formula	space group	case	theory	remark	principal component of A(¹⁷O) with the smallest absolute value [MHz]	intermediate-magnitude principal value of the ¹⁷O hyperfine tensor [MHz]	largest-magnitude principal value of the ¹⁷O hyperfine tensor [MHz]	core-polarization contribution to the ¹⁷O isotropic hyperfine coupling constant [MHz]
theta-alumina	C2/m	Mg–Mg complex (Mg_Al–Mg_Al), charge 0, spin 1, on the Al site with 6 O at a mean 1.93 Å and the Al site with 6 O at a mean 1.93 Å, about Ci symmetry, nucleus: O with 3 Al at 1.76 to 1.89 Å, 2.95 Å from the atom with the most spin, mean of 2 alike	HSE06	-	0.11	0.12	-7.73	2.06
rutile titanium dioxide	P42/mnm	Tc on the Ti site (Tc_Ti), charge +1, spin 1, about C2 symmetry, nucleus: O with 1 Tc at 1.85 Å and 2 Ti at 2.08 Å, 1.85 Å from the atom with the most spin	HSE06	-	5.69	9.49	-14.0	3.01
monoclinic HfO2	P21/c	Ti on Hf's site next to interstitial N, charge +2, spin 1/2, about C1 symmetry, nucleus: O with 4 Hf at 2.08 to 2.26 Å, 2.46 Å from the atom with the most spin	HSE06	-	-7.73	-7.74	-16.4	1.93
m-zirconia	-	Cl–Al complex (Cl_O–Al_Zr), charge +1, spin 1/2, on the O site with 3 Zr at a mean 2.09 Å, about C1 symmetry, nucleus: O with 3 Zr at 2.06 to 2.15 Å, 2.73 Å from the atom with the most spin	HSE06	this charge is never the stable one	0.77	0.90	-10.3	2.83
β-Ga2O3	C2/m	Be on Ga's site next to In on Ga's site, charge +1, spin 1, on the Ga site with 4 O at a mean 1.84 Å and the Ga site with 6 O at a mean 2.00 Å, about C1 symmetry, nucleus: O with 1 Be at 1.76 Å, 1 Ga at 2.16 Å and 1 In at 2.26 Å, with the most spin	HSE06	-	33.9	39.6	-158	57.9
magnesium oxide	-	vacancy–Ti complex (Vac_Mg–Ti_Mg), charge +2, spin 1, about C2v symmetry, nucleus: O with 5 Mg at 2.13 to 2.24 Å, with the most spin, mean of 2 alike	HSE06	HSE06, which gave the structure, may spread the hole too far	32.6	34.0	-135	47.5